{"compound": "cesium cobalt trichloride", "space_group": "P6_3/mmc", "system": "non-spin-polarized", "method": "AM05", "remark": "doubtful: it includes the strain energy of another functional's geometry", "energy relative to the ferromagnetic start [meV per Co atom]": 519.5}
{"compound": "cobalt", "space_group": "Fm-3m", "system": "non-spin-polarized", "method": "DFT-PBE", "remark": "doubtful: it includes the strain energy of another functional's geometry", "energy relative to the ferromagnetic start [meV per Co atom]": 180.9}
{"compound": "CoTa2O6", "space_group": "P42/mnm", "system": "no spin", "method": "DFT-r2SCAN", "energy relative to the ferromagnetic start [meV per Co atom]": 1280}
{"compound": "AuCo2Sn", "space_group": "P-6m2", "system": "non-spin-polarized", "method": "DFT (LDA)", "remark": "doubtful: it includes the strain energy of another functional's geometry", "energy relative to the ferromagnetic start [meV per Co atom]": 83.50}
{"compound": "BaLaCo2O6", "space_group": "P4/mmm", "system": "spins alternating (001) planes", "method": "DFT-PBE", "remark": "doubtful: it includes the strain energy of another functional's geometry", "energy relative to the ferromagnetic start [meV per Co atom]": 92.22}
{"compound": "LiCdCoF6", "space_group": "P-31c", "system": "non-spin-polarized", "method": "rSCAN", "remark": "doubtful: it includes the strain energy of another functional's geometry", "energy relative to the ferromagnetic start [meV per Co atom]": -305.1}
{"compound": "Ag2CoSn", "space_group": "Pm", "system": "non-spin-polarized", "method": "WC", "remark": "doubtful: it includes the strain energy of another functional's geometry", "energy relative to the ferromagnetic start [meV per Co atom]": 78.23}
{"compound": "L10 CoPt", "space_group": "P4/mmm", "system": "antiferromagnetic order between adjacent (100) planes", "method": "DFT-r2SCAN", "remark": "doubtful: it includes the strain energy of another functional's geometry", "energy relative to the ferromagnetic start [meV per Co atom]": 33.91}